Relaxed structures from a DFT study of B on Al's site next to a vacancy of N in AlN (P63mc)

They can include metastable forms and reference structures, such as a clean host or a free molecule. Learned potentials proposed many of the starting structures, and made any amorphous part.

A periodic cell (Al79BN79, charge -3), relaxed in HSE06:
159
Lattice="-12.4285 0 0 6.2142 -5.3817 9.9579 -1.5536 13.4542 0" pbc="T T T"
Al -10.93 9.879 0.001
Al -6.167 12.489 0.009
Al -12.349 12.608 0.004
Al -1.786 9.957 0.054
Al -3.024 12.502 0.053
N -10.843 -0.875 1.915
N -7.75 -0.892 1.901
N -4.649 -0.899 1.91
N -1.531 -0.882 1.939
N -9.306 1.798 1.877
N -6.206 1.791 1.889
N -3.104 1.793 1.902
N 0.012 1.789 1.879
N -10.876 4.485 1.873
N -7.766 4.478 1.879
N -4.663 4.484 1.898
N -1.563 4.481 1.887
N -9.322 7.178 1.889
N -6.221 7.166 1.901
N -3.109 7.173 1.904
N -0.007 7.183 1.895
N -10.875 9.875 1.906
N -7.779 9.867 1.902
N -1.521 9.891 1.972
Al -0.008 3.584 2.449
N -4.672 9.869 2.357
Al -10.859 0.91 2.487
Al -7.761 0.901 2.486
Al -4.657 0.89 2.488
Al -1.544 0.904 2.492
Al -9.318 3.59 2.464
Al -6.216 3.589 2.479
Al -3.114 3.591 2.485
Al -10.881 6.287 2.46
Al -7.765 6.276 2.473
Al -4.659 6.294 2.478
Al -1.566 6.285 2.473
Al -9.321 8.974 2.478
Al -6.217 8.967 2.495
Al -3.106 8.987 2.482
Al 0.001 8.977 2.495
Al -7.75 11.649 2.491
Al -10.86 11.664 2.494
Al -4.643 11.655 2.522
Al -1.531 11.669 2.513
N -9.331 3.587 4.345
N -0.028 3.572 4.327
N 1.553 6.278 4.349
N -9.314 -1.79 4.398
N -6.215 -1.79 4.4
N 0.014 -1.778 4.418
N -3.104 -1.715 4.444
N -7.775 0.908 4.388
N -4.675 0.912 4.393
N -1.554 0.914 4.389
N 1.559 0.909 4.381
N -6.229 3.59 4.377
N -3.125 3.587 4.382
N -7.78 6.26 4.371
N -4.664 6.275 4.389
N -1.545 6.264 4.376
N -6.285 8.93 4.429
N -3.042 8.934 4.431
N -9.332 8.97 4.382
N 0.022 8.963 4.402
Al -4.661 9.86 4.769
Al 1.523 4.471 4.914
Al -7.767 -0.885 4.986
Al -4.665 -0.881 4.996
Al -1.544 -0.877 4.998
Al 1.564 -0.88 4.99
Al -9.33 1.822 5.001
Al -6.226 1.809 4.988
Al -3.112 1.798 4.984
Al 0 1.803 4.973
Al -7.795 4.478 4.988
Al -4.678 4.486 4.984
Al -1.559 4.477 4.966
Al -9.324 7.167 4.963
Al -6.231 7.159 4.986
Al -3.096 7.163 4.981
Al 0.006 7.162 4.975
Al -7.783 9.858 4.993
Al -1.534 9.861 4.983
Al 1.559 9.863 4.987
N 1.442 4.453 6.741
N -3.102 -3.588 6.809
N -1.594 4.482 6.849
N -9.322 7.172 6.848
N -6.228 -3.584 6.894
N 0.026 -3.588 6.89
N 3.116 -3.591 6.889
N -7.775 -0.882 6.883
N -4.676 -0.884 6.895
N -1.541 -0.892 6.893
N 1.565 -0.886 6.887
N -6.229 1.806 6.884
N -3.117 1.793 6.883
N -0.011 1.774 6.85
N 3.088 1.833 6.88
N -7.789 4.483 6.864
N -4.689 4.478 6.884
N -6.213 7.162 6.873
N -3.1 7.159 6.884
N 0.014 7.157 6.867
Al -3.106 -1.809 7.423
Al 1.587 6.185 7.448
Al -6.195 8.969 7.423
Al -3.112 8.972 7.418
Al -6.226 -1.789 7.472
Al 0.014 -1.792 7.468
Al 3.108 -1.794 7.473
Al -7.802 0.933 7.482
Al -4.679 0.912 7.479
Al -1.55 0.905 7.483
Al 1.555 0.93 7.48
Al -6.27 3.606 7.497
Al -3.125 3.595 7.481
Al -0.032 3.577 7.491
Al -7.786 6.262 7.504
Al -4.665 6.276 7.47
Al -1.538 6.261 7.465
Al 0.016 8.938 7.47
Al 3.108 8.94 7.481
Al 2.997 3.734 7.626
N -1.536 -4.484 9.345
N -4.619 -4.447 9.343
N -3.105 -1.788 9.341
N -0.145 3.504 9.3
B 2.531 5.106 9.345
N 1.593 6.273 9.34
N 1.577 -4.528 9.374
N 4.675 -4.508 9.382
N -6.216 -1.801 9.369
N 0.014 -1.807 9.368
N 3.105 -1.815 9.371
N -4.683 0.918 9.374
N -1.57 0.873 9.374
N 1.552 0.892 9.374
N 4.663 0.864 9.368
N -6.301 3.635 9.389
N -3.166 3.601 9.376
N -4.618 6.292 9.372
N -1.53 6.27 9.367
N -7.623 6.397 9.361
Al -6.197 -3.602 9.934
Al -3.081 -3.572 9.931
Al 0.023 -3.607 9.94
Al -4.662 -0.886 9.93
Al -1.549 -0.902 9.937
Al 4.653 -0.9 9.949
Al -6.264 1.834 9.949
Al -3.109 1.808 9.944
Al 0.003 1.832 9.945
Al 3.116 1.917 9.911
Al -1.533 4.454 9.944
Al -3.068 7.172 9.947
Al 3.122 -3.616 9.957
Al 1.561 -0.884 9.955

A periodic cell (Al79BN79, charge -2, net moment 1 μB), relaxed in HSE06:
159
Lattice="-12.4285 0 0 6.2142 -5.3817 9.9579 -1.5536 13.4542 0" pbc="T T T"
Al -3.106 1.772 0.007
Al -1.553 4.47 0.005
Al -6.244 12.52 0.039
Al -3.052 12.504 0.034
B -4.108 10.414 0.403
N -4.652 9.989 1.788
N -10.868 -0.886 1.905
N -7.779 -0.892 1.903
N -4.683 -0.872 1.935
N -1.537 -0.862 1.944
N -9.32 1.799 1.893
N -6.22 1.796 1.89
N -3.109 1.798 1.91
N 0.006 1.801 1.9
N -10.876 4.487 1.89
N -7.767 4.489 1.894
N -4.663 4.482 1.891
N -1.551 4.479 1.907
N -3.117 7.15 1.945
N -9.327 7.179 1.892
N -6.204 7.188 1.894
N -0.004 7.172 1.908
N -10.883 9.869 1.91
N -7.794 9.884 1.895
N -1.526 9.885 1.967
Al -6.199 9.017 2.374
Al -3.099 8.991 2.4
Al -10.871 0.899 2.488
Al -7.771 0.9 2.485
Al -4.67 0.917 2.501
Al -1.546 0.92 2.504
Al -9.323 3.595 2.478
Al -6.213 3.591 2.473
Al -3.11 3.597 2.493
Al 0.004 3.593 2.492
Al -10.879 6.282 2.485
Al -7.764 6.299 2.468
Al -4.665 6.278 2.486
Al -1.556 6.281 2.501
Al -9.33 8.971 2.481
Al -0.011 8.97 2.49
Al -10.883 11.656 2.492
Al -7.783 11.662 2.495
Al -4.666 11.729 2.522
Al -1.543 11.657 2.502
N -6.198 8.991 4.324
N -9.322 -1.798 4.397
N -6.219 -1.791 4.397
N -3.108 -1.779 4.406
N 0.006 -1.782 4.414
N -7.765 0.897 4.382
N -4.662 0.906 4.4
N -1.555 0.91 4.402
N 1.557 0.9 4.384
N -9.321 3.589 4.366
N -6.208 3.581 4.361
N -3.11 3.591 4.392
N 0.002 3.586 4.385
N -7.772 6.294 4.364
N -4.669 6.272 4.39
N -1.541 6.278 4.407
N 1.558 6.266 4.387
N 0.01 8.949 4.415
N -9.321 8.961 4.393
N -3.123 8.977 4.358
Al -7.76 4.492 4.943
Al -6.215 7.191 4.947
Al -7.772 -0.894 4.984
Al -4.67 -0.889 4.988
Al -1.545 -0.886 4.988
Al 1.559 -0.889 4.991
Al -9.318 1.804 4.978
Al -6.22 1.804 4.986
Al -3.108 1.803 4.994
Al 0.007 1.799 4.991
Al -4.671 4.484 4.986
Al -1.55 4.483 4.992
Al 1.558 4.474 4.998
Al -9.327 7.161 4.993
Al -3.11 7.18 4.953
Al 0.019 7.156 5.013
Al -7.759 9.857 4.957
Al -4.659 9.866 4.966
Al -1.556 9.857 4.952
Al 1.555 9.857 4.987
N -7.734 4.496 6.798
N -6.212 7.185 6.849
N -6.214 -3.602 6.869
N -3.108 -3.589 6.872
N 0.008 -3.602 6.874
N 3.113 -3.599 6.891
N -7.767 -0.904 6.878
N -4.665 -0.897 6.886
N -1.552 -0.9 6.885
N 1.563 -0.897 6.89
N -6.219 1.795 6.877
N -3.108 1.791 6.89
N 0.007 1.777 6.872
N 3.117 1.788 6.857
N 1.55 4.449 6.879
N -4.668 4.479 6.879
N -1.562 4.48 6.876
N -9.336 7.148 6.9
N 0.036 7.136 6.931
N -3.102 7.174 6.866
Al -6.219 -1.805 7.467
Al -3.108 -1.794 7.467
Al 0.008 -1.8 7.462
Al 3.112 -1.802 7.476
Al -7.773 0.901 7.482
Al -4.672 0.906 7.481
Al -1.545 0.903 7.485
Al 1.571 0.915 7.481
Al -6.245 3.599 7.498
Al -3.115 3.593 7.487
Al 0.002 3.575 7.534
Al 3.147 3.607 7.543
Al -7.761 6.252 7.475
Al -4.667 6.276 7.455
Al -1.552 6.263 7.476
Al 0.009 8.943 7.475
Al 3.109 8.94 7.479
Al -6.214 8.958 7.467
Al -3.105 8.963 7.459
Al 1.584 6.185 7.573
N -0.138 3.516 9.343
N -7.728 6.306 9.344
N -4.654 -4.486 9.367
N -1.554 -4.486 9.363
N 1.557 -4.514 9.38
N 4.657 -4.513 9.382
N -6.214 -1.817 9.366
N -3.112 -1.799 9.366
N 0.01 -1.799 9.365
N 3.108 -1.815 9.375
N 4.674 0.845 9.367
N -4.68 0.902 9.375
N -1.566 0.869 9.377
N 1.583 0.916 9.374
N -6.294 3.607 9.375
N -3.171 3.596 9.378
N -4.663 6.283 9.359
N -1.577 6.277 9.375
N 1.535 6.197 9.531
Al 0.006 -3.596 9.949
Al -4.671 -0.891 9.949
Al 1.568 -0.876 9.95
Al -3.115 1.801 9.946
Al 0.009 1.823 9.938
Al -1.563 4.459 9.936
Al 4.244 4.45 9.943
Al -6.214 -3.606 9.957
Al -3.108 -3.59 9.952
Al -1.553 -0.903 9.951
Al -6.26 1.831 9.956
Al 3.168 1.893 9.953
Al -4.74 4.48 9.954
Al -6.214 7.159 9.955
Al -3.12 7.166 9.955

A periodic cell (Al79BN79, charge -1), relaxed in HSE06:
159
Lattice="-12.4285 0 0 6.2142 -5.3817 9.9579 -1.5536 13.4542 0" pbc="T T T"
Al -9.306 1.741 0.034
Al -12.488 1.772 0.03
Al -6.209 1.78 0
Al -10.879 4.466 0.005
Al -4.666 4.484 0
Al -9.315 7.16 0.001
Al -6.143 12.557 0.006
Al -2.825 12.634 0.048
B -13.025 13.112 0.406
N -10.914 -0.775 1.771
N -1.553 9.921 1.831
N -7.745 -0.88 1.891
N -4.656 -0.893 1.913
N -9.309 1.811 1.925
N -6.206 1.798 1.901
N -3.112 1.805 1.904
N -0.024 1.833 1.938
N -10.878 4.493 1.906
N -7.765 4.488 1.9
N -4.659 4.494 1.9
N -1.56 4.499 1.9
N -9.32 7.178 1.903
N -6.213 7.176 1.895
N -3.103 7.187 1.9
N -0.003 7.185 1.892
N -10.882 9.878 1.889
N -7.765 9.866 1.902
N -4.664 9.867 1.903
N -1.584 -0.884 1.96
Al -0.011 8.994 2.449
Al -10.896 11.709 2.356
Al -7.756 0.898 2.49
Al -4.657 0.895 2.494
Al -1.567 0.906 2.514
Al -10.877 0.969 2.518
Al -9.319 3.604 2.492
Al -6.208 3.589 2.484
Al -3.108 3.595 2.492
Al -0.01 3.617 2.507
Al -10.876 6.292 2.489
Al -7.764 6.285 2.489
Al -4.66 6.289 2.494
Al -1.554 6.292 2.491
Al -9.327 8.982 2.481
Al -6.213 8.967 2.493
Al -3.099 8.995 2.466
Al -7.766 11.661 2.483
Al -4.667 11.656 2.499
Al -1.56 11.706 2.452
N -9.347 -1.772 4.31
N -6.217 -1.805 4.393
N -3.118 -1.814 4.414
N 0.008 -1.787 4.367
N -7.766 0.897 4.39
N -4.658 0.89 4.396
N -1.559 0.901 4.413
N 1.547 0.906 4.399
N -9.329 3.589 4.387
N -6.207 3.58 4.377
N -3.103 3.589 4.39
N -0.001 3.601 4.406
N -7.764 6.272 4.385
N -4.662 6.281 4.392
N -1.549 6.283 4.389
N 1.559 6.286 4.389
N -6.217 8.949 4.399
N -9.321 8.972 4.388
N -3.108 8.978 4.379
N -0.013 8.973 4.36
Al -7.782 -0.908 4.95
Al 1.542 9.884 4.93
Al -4.666 -0.907 4.988
Al -1.558 -0.906 4.97
Al 1.552 -0.895 4.971
Al -9.317 1.796 4.979
Al -6.211 1.789 4.978
Al -3.112 1.796 4.991
Al -0.008 1.804 4.991
Al -7.764 4.474 4.961
Al -4.658 4.485 4.982
Al -1.557 4.494 4.992
Al 1.556 4.497 4.991
Al -9.31 7.174 4.987
Al -6.219 7.158 5.016
Al -3.105 7.18 4.982
Al 0.007 7.183 4.98
Al -4.673 9.845 5.004
Al -7.761 9.853 4.993
Al -1.555 9.871 4.967
N 3.099 -3.581 6.838
N -7.764 4.424 6.838
N -6.197 -3.615 6.902
N -3.138 -3.634 6.924
N -0.004 -3.594 6.87
N -7.772 -0.917 6.862
N -4.663 -0.914 6.89
N -1.561 -0.917 6.88
N 1.549 -0.904 6.871
N -6.209 1.769 6.875
N -3.107 1.784 6.886
N -0.001 1.792 6.888
N 3.105 1.775 6.874
N -4.656 4.463 6.863
N -1.551 4.483 6.887
N 1.561 4.489 6.888
N -6.232 7.124 6.921
N -9.291 7.165 6.887
N -3.096 7.172 6.869
N 0.024 7.172 6.882
Al -6.217 -1.816 7.472
Al -3.116 -1.825 7.479
Al -0.003 -1.805 7.468
Al 3.103 -1.803 7.463
Al -7.767 0.88 7.459
Al -4.658 0.882 7.473
Al -1.556 0.884 7.469
Al 1.552 0.889 7.469
Al -6.201 3.569 7.455
Al -3.107 3.586 7.483
Al 0.006 3.594 7.479
Al 3.107 3.57 7.466
Al -7.77 6.188 7.541
Al -4.65 6.256 7.538
Al -1.541 6.282 7.482
Al 1.592 6.286 7.512
Al -3.107 8.949 7.479
Al 0.005 8.967 7.46
Al 3.095 8.967 7.455
Al -6.236 8.885 7.557
N 4.614 -4.436 9.329
N -6.205 3.573 9.35
N -4.511 6.194 9.345
N -1.537 -4.493 9.374
N 1.556 -4.482 9.362
N -6.216 -1.812 9.376
N -3.117 -1.834 9.383
N 0 -1.803 9.369
N 3.099 -1.787 9.365
N -4.658 0.878 9.373
N -1.548 0.876 9.37
N 1.552 0.888 9.367
N 4.663 0.883 9.36
N -3.081 3.548 9.376
N 0.019 3.593 9.374
N 3.099 3.551 9.359
N -1.48 6.283 9.375
N 1.66 6.311 9.404
N -4.678 -4.583 9.518
Al 4.657 4.535 9.843
Al -6.214 1.792 9.948
Al -4.645 4.499 9.931
Al -3.092 7.145 9.935
Al 3.092 -3.584 9.955
Al -1.557 -0.916 9.957
Al 4.659 -0.904 9.956
Al 0.003 1.797 9.953
Al 3.11 1.782 9.956
Al -1.545 4.489 9.952
Al 1.584 4.51 9.955

A periodic cell (Al79BN79, charge +1), relaxed in HSE06:
159
Lattice="-12.4285 0 0 6.2142 -5.3817 9.9579 -1.5536 13.4542 0" pbc="T T T"
Al -12.404 1.72 0.022
Al -9.271 1.797 0.019
Al -6.187 1.81 0.007
Al -10.874 4.481 0.004
Al -7.768 4.489 0.002
Al -4.651 4.481 0.005
Al -1.537 4.462 0
Al -9.341 7.197 -0.001
Al -6.224 7.169 0.001
Al -3.111 7.159 0.001
Al -10.932 9.922 0.026
Al -7.786 9.869 0.006
Al -9.3 12.6 0.022
Al -6.227 12.558 0
B -12.014 12.797 0.187
N -10.795 -0.852 1.663
N -7.741 -0.884 1.909
N -4.648 -0.897 1.901
N -1.529 -0.905 1.854
N -9.295 1.805 1.905
N -6.196 1.803 1.907
N -3.094 1.79 1.897
N 0.011 1.785 1.902
N -10.872 4.486 1.902
N -7.763 4.488 1.902
N -4.653 4.488 1.904
N -1.549 4.482 1.9
N -9.327 7.184 1.901
N -6.216 7.175 1.902
N -3.106 7.18 1.901
N -0.006 7.184 1.896
N -10.877 9.879 1.908
N -7.767 9.869 1.906
N -4.663 9.863 1.894
N -1.55 9.89 1.857
Al -1.515 11.682 2.402
Al -10.855 0.922 2.462
Al -7.742 0.91 2.506
Al -4.648 0.898 2.495
Al -1.548 0.89 2.479
Al -9.315 3.601 2.495
Al -6.205 3.598 2.499
Al -3.104 3.587 2.494
Al 0.002 3.588 2.488
Al -10.881 6.284 2.486
Al -7.772 6.283 2.488
Al -4.661 6.283 2.495
Al -1.557 6.279 2.49
Al -9.318 8.973 2.495
Al -6.215 8.966 2.494
Al -3.107 8.977 2.48
Al -0.005 8.975 2.477
Al -10.841 11.665 2.466
Al -7.748 11.657 2.503
Al -4.647 11.653 2.479
N 0.034 -1.774 4.317
N -9.322 -1.781 4.36
N -6.204 -1.803 4.404
N -3.094 -1.799 4.385
N -7.757 0.898 4.398
N -4.656 0.896 4.395
N -1.554 0.893 4.378
N 1.561 0.883 4.355
N -9.326 3.585 4.393
N -6.212 3.596 4.405
N -3.116 3.591 4.399
N -0.006 3.582 4.386
N -7.78 6.276 4.391
N -4.669 6.287 4.4
N -1.564 6.281 4.394
N 1.543 6.28 4.388
N -9.317 8.973 4.4
N -6.212 8.962 4.399
N -3.102 8.978 4.387
N -0.001 8.975 4.376
Al -7.758 -0.898 4.979
Al -4.649 -0.898 4.983
Al -1.537 -0.9 4.958
Al 1.564 -0.894 4.98
Al -9.318 1.789 4.972
Al -6.206 1.798 4.987
Al -3.105 1.796 4.982
Al 0.002 1.787 4.965
Al -7.775 4.484 4.978
Al -4.662 4.499 4.999
Al -1.558 4.484 4.98
Al 1.544 4.482 4.973
Al -9.333 7.173 4.973
Al -6.231 7.168 4.982
Al -3.116 7.181 4.987
Al -0.011 7.18 4.973
Al -7.756 9.857 4.999
Al -4.661 9.861 4.986
Al -1.546 9.883 4.955
Al 1.553 9.872 4.967
N -6.187 -3.617 6.919
N -3.12 -3.609 6.904
N 0.003 -3.577 6.861
N 3.114 -3.589 6.871
N -7.757 -0.911 6.882
N -4.655 -0.9 6.885
N -1.549 -0.905 6.865
N 1.559 -0.903 6.872
N -6.214 1.799 6.888
N -3.112 1.804 6.886
N -0.001 1.784 6.868
N 3.102 1.779 6.871
N -7.788 4.473 6.887
N -4.675 4.521 6.92
N -1.566 4.486 6.882
N 1.537 4.476 6.872
N -6.265 7.148 6.896
N -9.345 7.166 6.884
N -3.138 7.179 6.904
N -0.02 7.178 6.875
Al -6.201 -1.811 7.476
Al -3.105 -1.801 7.463
Al 0.004 -1.791 7.47
Al 3.113 -1.799 7.471
Al -7.768 0.889 7.465
Al -4.662 0.897 7.471
Al -1.559 0.895 7.462
Al 1.549 0.891 7.469
Al -6.224 3.593 7.469
Al -3.122 3.602 7.478
Al -0.017 3.579 7.462
Al 3.082 3.57 7.459
Al -7.816 6.254 7.475
Al -4.71 6.319 7.507
Al -1.572 6.279 7.465
Al 1.523 6.266 7.458
Al -6.202 8.91 7.506
Al -3.095 8.979 7.468
Al 0 8.973 7.459
Al 3.107 8.961 7.462
N -1.523 -4.466 9.371
N 1.564 -4.486 9.363
N 4.688 -4.531 9.361
N -6.187 -1.855 9.379
N -3.112 -1.811 9.368
N 0.004 -1.786 9.368
N 3.119 -1.809 9.369
N -4.673 0.901 9.372
N -1.573 0.903 9.366
N 1.547 0.89 9.368
N 4.663 0.883 9.367
N -6.245 3.63 9.368
N -3.157 3.638 9.381
N -0.029 3.58 9.365
N 3.076 3.567 9.358
N -1.584 6.282 9.369
N 1.52 6.259 9.357
N -4.587 -4.706 9.479
N -4.821 6.452 9.48
Al 4.605 4.506 9.913
Al 3.1 7.117 9.91
Al 3.125 -3.605 9.956
Al -6.227 1.806 9.955
Al 1.526 4.467 9.952

A periodic cell (Al79BN79, charge +3), relaxed in HSE06:
159
Lattice="-12.4285 0 0 6.2142 -5.3817 9.9579 -1.5536 13.4542 0" pbc="T T T"
Al -9.316 1.818 0.02
Al -6.219 1.781 0
Al -3.109 1.777 0.005
Al -10.862 4.477 0.015
Al -7.758 4.504 0.016
Al -12.404 7.163 0.007
Al -9.301 7.174 0.001
Al -6.168 7.231 0.027
Al -7.774 9.907 0.016
Al -3.136 12.499 0.029
Al -9.338 12.567 0.005
Al -6.262 12.559 0.016
Al -3.094 6.772 0.121
Al -1.193 10.065 0.118
B -5.088 10.119 0.188
N -4.719 9.904 1.648
N -10.888 -0.906 1.889
N -7.78 -0.901 1.899
N -4.676 -0.892 1.898
N -1.56 -0.903 1.906
N -9.325 1.803 1.941
N -6.21 1.794 1.897
N -3.108 1.796 1.902
N -0.011 1.788 1.893
N -10.867 4.481 1.936
N -7.767 4.491 1.938
N -4.652 4.499 1.886
N -1.557 4.502 1.886
N -9.32 7.186 1.896
N -6.203 7.19 1.904
N -3.109 7.188 1.885
N -0.005 7.179 1.895
N -10.89 9.862 1.891
N -7.782 9.875 1.9
N -1.566 9.866 1.88
Al -3.15 8.997 2.417
Al -10.893 0.894 2.485
Al -7.757 0.889 2.48
Al -4.66 0.903 2.495
Al -1.559 0.902 2.497
Al -9.316 3.591 2.522
Al -6.199 3.582 2.478
Al -3.103 3.587 2.491
Al -0.012 3.579 2.477
Al -10.869 6.292 2.479
Al -7.771 6.3 2.483
Al -4.686 6.271 2.519
Al -1.525 6.275 2.524
Al 0.013 8.95 2.523
Al -9.33 8.971 2.502
Al -6.24 8.976 2.468
Al -10.881 11.661 2.494
Al -7.782 11.668 2.503
Al -4.676 11.689 2.469
Al -1.566 11.689 2.521
N -3.137 8.987 4.314
N -9.328 -1.795 4.392
N -6.212 -1.8 4.393
N -3.108 -1.804 4.358
N -0.009 -1.8 4.396
N -7.745 0.877 4.379
N -4.651 0.892 4.391
N -1.55 0.896 4.398
N 1.529 0.88 4.386
N -6.18 3.583 4.376
N -3.096 3.59 4.392
N -0.023 3.584 4.372
N -7.763 6.314 4.384
N -4.659 6.283 4.394
N -1.556 6.287 4.405
N 1.544 6.306 4.374
N -9.328 8.969 4.399
N -6.201 8.99 4.358
N -0.014 8.972 4.401
N -9.311 3.588 4.54
Al -9.317 1.694 4.91
Al -7.674 4.537 4.911
Al 1.476 4.532 4.906
Al -7.762 -0.917 4.979
Al -4.659 -0.902 4.976
Al -1.563 -0.895 4.983
Al 1.544 -0.914 4.987
Al -6.197 1.785 4.971
Al -3.103 1.791 4.984
Al -0.01 1.801 4.993
Al -4.635 4.485 4.982
Al -1.558 4.485 4.995
Al -9.333 7.182 4.993
Al -6.204 7.204 4.975
Al -3.113 7.196 4.971
Al -0.002 7.186 5.004
Al -7.769 9.866 4.979
Al -4.664 9.879 4.987
Al -1.575 9.864 4.976
Al 1.549 9.869 4.99
Al 3.122 3.584 6.747
N 3.118 1.763 6.847
N -7.729 4.496 6.847
N 1.55 4.491 6.821
N -6.22 -3.604 6.881
N -3.104 -3.58 6.878
N -0.009 -3.597 6.875
N 3.104 -3.595 6.886
N -7.763 -0.906 6.882
N -4.654 -0.903 6.878
N -1.552 -0.887 6.884
N 1.55 -0.898 6.887
N -6.204 1.791 6.877
N -3.097 1.793 6.887
N 0.015 1.831 6.917
N -4.643 4.486 6.882
N -1.526 4.487 6.904
N -9.347 7.145 6.913
N -6.215 7.184 6.875
N -3.109 7.19 6.869
N 0.014 7.16 6.909
Al -7.748 0.885 7.436
Al 1.553 0.894 7.446
Al -6.19 3.579 7.437
Al -7.766 6.286 7.443
Al -6.204 -1.806 7.46
Al -3.101 -1.787 7.48
Al -0.009 -1.8 7.463
Al 3.109 -1.802 7.462
Al -4.646 0.887 7.466
Al -1.541 0.907 7.478
Al -3.086 3.584 7.459
Al 0.044 3.628 7.496
Al 1.541 6.227 7.499
Al -4.658 6.285 7.455
Al -1.564 6.289 7.468
Al -6.21 8.98 7.468
Al -3.115 8.975 7.481
Al -0.002 8.966 7.467
Al 3.097 8.955 7.472
N 4.686 0.885 9.348
N -6.183 3.576 9.349
N -4.652 -4.464 9.371
N -1.566 -4.481 9.381
N 1.559 -4.506 9.368
N 4.637 -4.545 9.376
N -6.196 -1.816 9.369
N -3.092 -1.775 9.385
N -0.013 -1.805 9.369
N 3.111 -1.798 9.369
N -4.647 0.893 9.377
N -1.503 0.94 9.387
N 1.553 0.894 9.354
N -3.058 3.583 9.362
N -7.77 6.289 9.351
N -4.673 6.272 9.365
N -1.576 6.29 9.368
N 0.186 3.755 9.468
N 1.499 6.044 9.469
Al 4.693 -0.955 9.948
Al 1.529 -0.95 9.948
Al -6.227 -3.615 9.955
Al -4.587 4.484 9.952
Al -6.187 7.227 9.952

A periodic cell (Al79BN79, charge +2, net moment 1 μB), relaxed in HSE06:
159
Lattice="-12.4285 0 0 6.2142 -5.3817 9.9579 -1.5536 13.4542 0" pbc="T T T"
Al -9.321 1.805 0.007
Al -3.107 1.78 0.004
Al -10.866 4.475 0.004
Al -7.75 4.505 0.004
Al -3.067 7.029 0.027
Al -12.398 7.16 0
Al -9.301 7.176 0.002
Al -6.161 7.231 0.025
Al -7.782 9.908 0.018
Al -1.406 9.911 0.025
Al -3.133 12.49 0.026
Al -9.341 12.571 0.003
Al -6.263 12.56 0.017
B -5.08 10.112 0.186
N -4.728 9.908 1.655
N -10.884 -0.902 1.894
N -7.779 -0.896 1.899
N -4.679 -0.889 1.9
N -1.56 -0.905 1.905
N -9.324 1.797 1.915
N -6.212 1.797 1.896
N -3.106 1.794 1.902
N -0.006 1.788 1.896
N -10.87 4.482 1.913
N -7.761 4.493 1.912
N -4.651 4.494 1.891
N -1.552 4.493 1.895
N -9.318 7.181 1.899
N -6.205 7.188 1.904
N -3.107 7.191 1.873
N 0.001 7.176 1.893
N -10.884 9.864 1.896
N -7.786 9.876 1.903
N -1.567 9.864 1.871
Al -3.145 8.993 2.408
Al -10.883 0.896 2.487
Al -7.763 0.897 2.483
Al -4.661 0.907 2.494
Al -1.554 0.9 2.495
Al -9.314 3.59 2.495
Al -6.203 3.589 2.48
Al -3.1 3.588 2.491
Al -0.002 3.583 2.483
Al -10.87 6.282 2.484
Al -7.768 6.29 2.487
Al -4.666 6.276 2.494
Al -1.538 6.279 2.5
Al -9.333 8.968 2.501
Al -6.241 8.974 2.466
Al 0.003 8.958 2.499
Al -10.881 11.66 2.492
Al -7.785 11.669 2.502
Al -4.676 11.687 2.466
Al -1.558 11.671 2.498
N -3.137 8.989 4.314
N -9.325 -1.796 4.39
N -6.215 -1.798 4.393
N -3.109 -1.804 4.358
N -0.003 -1.798 4.386
N -7.754 0.888 4.384
N -4.651 0.894 4.39
N -1.545 0.898 4.397
N 1.545 0.893 4.393
N -9.309 3.587 4.434
N -6.193 3.587 4.382
N -3.094 3.59 4.393
N -0.003 3.589 4.385
N -7.766 6.295 4.391
N -4.657 6.284 4.382
N -1.555 6.286 4.394
N 1.55 6.286 4.385
N -9.327 8.963 4.4
N -6.205 8.985 4.358
N -0.011 8.967 4.391
Al -9.314 1.756 4.934
Al -7.726 4.503 4.934
Al 1.535 4.498 4.934
Al -7.766 -0.907 4.978
Al -4.66 -0.901 4.974
Al -1.556 -0.897 4.975
Al 1.55 -0.905 4.98
Al -6.201 1.789 4.97
Al -3.1 1.794 4.981
Al 0 1.803 4.992
Al -4.642 4.488 4.974
Al -1.548 4.487 4.988
Al -9.331 7.173 4.993
Al -6.207 7.19 4.968
Al -3.112 7.194 4.96
Al 0.001 7.176 4.991
Al -7.771 9.864 4.977
Al -4.666 9.875 4.982
Al -1.571 9.864 4.964
Al 1.548 9.866 4.983
N -6.219 -3.606 6.88
N -3.106 -3.584 6.875
N -0.005 -3.595 6.868
N 3.105 -3.596 6.882
N -7.762 -0.908 6.878
N -4.654 -0.905 6.875
N -1.548 -0.888 6.879
N 1.556 -0.896 6.882
N -6.199 1.788 6.873
N -3.093 1.795 6.883
N 0.018 1.831 6.916
N 3.125 1.768 6.866
N -7.731 4.488 6.865
N -4.64 4.488 6.876
N -1.523 4.488 6.902
N 1.573 4.477 6.856
N -9.346 7.144 6.914
N -6.215 7.179 6.871
N -3.108 7.189 6.862
N 0.014 7.157 6.904
Al 3.136 3.575 7.126
Al -7.737 0.878 7.449
Al -6.178 3.575 7.448
Al -6.206 -1.808 7.463
Al -3.099 -1.789 7.474
Al -0.001 -1.798 7.462
Al 3.111 -1.802 7.464
Al -4.642 0.887 7.463
Al -1.539 0.908 7.474
Al 1.556 0.893 7.457
Al -3.087 3.587 7.461
Al 0.041 3.626 7.501
Al 1.54 6.229 7.503
Al -7.764 6.285 7.454
Al -4.656 6.284 7.456
Al -1.564 6.289 7.466
Al -6.212 8.972 7.469
Al -3.111 8.975 7.474
Al -0.001 8.965 7.463
Al 3.098 8.954 7.472
N -4.66 -4.488 9.369
N -1.558 -4.477 9.372
N 1.559 -4.505 9.366
N 4.638 -4.548 9.376
N -6.205 -1.817 9.368
N -3.09 -1.781 9.375
N 0.008 -1.79 9.365
N 3.114 -1.802 9.367
N -4.638 0.89 9.368
N -1.501 0.944 9.38
N 1.576 0.922 9.36
N 4.693 0.88 9.352
N -6.179 3.572 9.351
N -3.07 3.588 9.365
N -7.783 6.253 9.357
N -4.668 6.275 9.361
N -1.579 6.293 9.367
N 0.174 3.758 9.471
N 1.491 6.05 9.471
Al -6.226 -3.616 9.956
Al 0 -3.588 9.956
Al 1.558 -0.91 9.953
Al 4.679 -0.931 9.956
Al -4.623 4.488 9.957
Al -6.209 7.184 9.956
